Computed values

HISS gives a (001) slab of Nb6Mo5Ru (Immm) (6.8-Å-thick slab) a calculated band gap of 0.00 eV.

HSE06 gives a neutral Pb vacancy defect in MgPbSnS3 (P3m1) (24-atom supercell, referenced to the pure elements) a formation energy of 0.69 eV.

SG4 predicts that S substituting for Se (site 5 of 7) in W3MoSe7Te (Pm) (1 in 28) (remark: doubtful: it includes the strain energy of another functional's geometry) has a substitution energy of -0.37 eV.

HSE06 gives Mn5ZnGa2 (I4/mmm) (remark: doubtful: it includes the strain energy of another functional's geometry) a formation energy of 0.33 eV per atom.

r²SCAN gives a (0001) slab of Mn3Sn (P63/mmc) (6.4-Å-thick slab) a density of states within about 0.2 eV of the Fermi level of 0.913 states/eV per atom, a spin polarisation near the Fermi level of -38.61 % and a largest spin moment on one atom of 3.446 μB.

SG4 gives a (11-20) slab of LaPdP (P63/mmc) (6.3-Å-thick slab) a work function of 3.39 eV.

r²SCAN predicts that a (110) slab of CrTiZrN3 (I4mm) (8.7-Å-thick slab) has a mean distance to the nearest neighbour of 2.041 Å, a distance between the film's outermost nuclei of 6.738 Å and a shortest distance between two atoms of 1.941 Å.

r2SCAN+SOC gives a (11-20) slab of Ti2SnN (P63/mmc) (7.8-Å-thick slab) a work function of 3.68 eV.